Computed values

Calculations on Mn3Co4Pb (I4/mmm) with DFT-HSE06 (remark: doubtful) yield a ΔEf of -0.03 eV per atom. With r²SCAN+SOC, we obtain for Ca4Cd4SiGe3 (I4mm) a cell volume per atom of 23.6 Å3/atom. With PET-OMat-S (machine-learned potential), we obtain for ScGaAlN3 (I4mm) a ΔEf of -1.01 eV per atom. With DFT-r2SCAN, we obtain for Be2SSe (I-42d) a ΔEf of -1.07 eV per atom. Calculations on KSe8 (I-4m2) with DFT-r2SCAN yield a D_calc of 3.506 g/cm^3, an average distance from each atom to its closest neighbor of 2.350 Å, an a-axis length of 7.569 Å, a cell length c of 11.09 Å and a mean nearest-neighbor distance dNN(Se) of 2.211 Å. Calculations on Cu2La2Sb2N (I4/mmm) with DFT-HSE06 yield a theoretical band gap of 0.00 eV. With DFT (LDA), we obtain for CsBiF4 (P4/mmm) a cell volume per atom of 17.8 Å3/atom. Calculations on Y2ScAlO6 (R-3) (on the lattice of La2ScAlO6) with DFT (LDA) yield a theoretical Eg^dir of 4.183 eV. With DD-RSH-CAM, we obtain for InGaAl2N4 (R-3m) a theoretical band gap of 3.91 eV. With DFT-PBEsol, we obtain for TiSiC2 (Cm) a ΔEf of -0.08 eV per atom. Calculations on Mg3HfZr2Ni6 (Immm) with DFT-HSE06 yield a cell volume per atom of 14.9 Å3/atom. With DFT-r2SCAN, we obtain for barium disilicide (P4332) an a-axis length of 6.740 Å, a D_calc of 4.198 g/cm^3, an average distance from each atom to its closest neighbor of 2.766 Å, a shortest Si–neighbor distance in the first coordination shell of 2.451 Å and a longest Si–neighbour distance in the first coordination sphere of 2.451 Å. In the lab, BaSi2 (P4332) shows a = 6.715 Å (cubic SrSi2 type, metastable phase). In the lab, BaSi2 (orthorhombic BaSi2 type, Pnma) shows a density of 3.68 g/cm³.